Computed values

| Crystal | Case | Functional | Remark | Result |
|---|---|---|---|---|
| carbon dangling bond back-bonded to three silicon atoms near the interface of Al2O3 with the (0001) face of 4H-SiC | 1.0 Å into the 4H-SiC from interface 2, the C face, (000-1), of 4H-SiC against Al2O3, total charge +1, reaction: among the atoms of C-H + H on an anion, a step that breaks C-H, O-Al and O-H and forms C-H, O-H and Al-O | r²SCAN | one path at one site in one model; a more direct path may be much lower; not checked against measurements | forward reaction barrier 1.61 eV; reverse barrier 1.13 eV |
| the (334)[1-10] symmetric tilt grain boundary in C11b WSi2 | - | r2SCAN + Landauer transport | this method missed its lab check on pure metals' clean boundaries; sensitive to the cell, as the crystal has few channels; may not be converged | areal resistance 15.7 fΩ m²; average probability of electron reflection 69.1 %; Landauer G/A 0.04402 ×10¹⁵ S/m² |